| formula | case | method | remark | result |
|---|---|---|---|---|
| single Ir adatom at a B-type step on Ir(111) with Mg in every other edge site | - | transition-state theory on RPBE with r²SCAN+rVV10's prefactor | the same calculation in r2SCAN+rVV10 missed its lab check on barriers; the adatom is metastable, as it's lower once it enters or rearranges the surface; the added element's arrangement is assumed | intralayer hop rate per path on the terrace, 25 °C 91000 s⁻¹; intralayer hop rate per path on the terrace, 100 °C 2.8e+06 s⁻¹; intralayer hop rate per path on the terrace, 250 °C 1.4e+08 s⁻¹; intralayer hop rate per path on the terrace, 400 °C 1.2e+09 s⁻¹ |
| pair of neutral Na and Mn atoms in vacuum | classical trajectories on the repulsive branch of the lowest potential curve found, at the stated c.m. energy | scalar-relativistic ωB97M-V | not checked against measurements | σm at 100 eV 2.81 Å²; σm at 300 eV 1.52 Å²; σm at 1000 eV 0.698 Å²; σm at 3000 eV 0.319 Å² |
| Ga2O3 in the amorphous phase | O atom (bonded to 3 Ga; 3.31 Å from the defect) at an O vacancy holding one H (charge +1; as H on metal; the missing O was bonded to 3 Ga; nearest metals Ga at 1.8 Å, Ga at 1.9 Å, Ga at 2.4 Å, Ga at 3.3 Å and Ga at 3.6 Å) | r²SCAN | not checked against measurements; a learned potential made the glass; without the cell's charged background, about 0.2 eV higher per unit of positive charge; with the core hole its sign may differ | initial-state chemical shift of the O 1s binding energy from its mean in the defect-free film -0.19 eV; defect-induced initial-state shift in the O 1s binding energy of the same atom 0.00 eV |
| aqueous oxidation of the Si-Si bond of SiH-Si at a corner of a ten-atom cage cut from silicon and capped with H, as on a (111) face (a cluster model of silicon) by H2O2 | one-step oxidation, [etchant] = 1 M, 3 extra explicit H2O | ωB97M-V/SMD//B3LYP-D4 | this method missed its lab check | ΔG of the reactant complex vs. separated reactants (25 °C) 29.7 kJ/mol; Gibbs energy of the transition state relative to the separated reactants (2 Si-O bonds form, Si-Si breaks and O-O breaks, 25 °C) 120.9 kJ/mol; Gibbs free energy change from the separated reactants to the product complex at 25 °C -438.7 kJ/mol |
| rutile SnO2 | Sc-for-Sn substitution, [defect] = 1×10²⁰ cm⁻³, q = -1, ignoring scattering from mobile carriers | HSE06 (partly with r²SCAN force constants) + T-matrix and Boltzmann transport | the same calculation in r2SCAN missed its lab check on dopants that give free carriers; the defect's scattering is probably a little low | lattice thermal conductivity perpendicular to the c axis at 300 K 37.2 W/(m·K); lattice thermal conductivity along the c axis at 300 K 53.3 W/(m·K) |
| electron ionization of gaseous RuF3(OH) with neutral loss of RuF3 to leave OH⁺ and 2 free electrons | - | r²SCAN-D4//ωB97X-D3(BJ) | not checked against measurements; a ground state's spin is unsure | thermodynamic threshold (T = 0 K) 16.12 eV |
| the gas-phase reaction Cu(hfac)2(NHMe2) → Cu(hfac)2 + HNMe2 | hfac: hexafluoroacetylacetonato | PBE0-D3(BJ) | this method missed its lab check | bond strength as the dissociation enthalpy at T = 298 K 78.4 kJ/mol; reaction entropy at 298 K and 1 bar 158 J/(mol K) |
| low-density amorphous InGaZnO4 (5.53 g/cm³) | O atom (bonded to 1 In, 1 Ga and 2 Zn at 1.95 to 2.14 Å), undefected host, quenched structure no. 7 | HSE06 on r²SCAN geometries | such values missed their lab check; a learned potential made the glass | oxygen-17 quadrupolar coupling C_Q 2.06 MHz |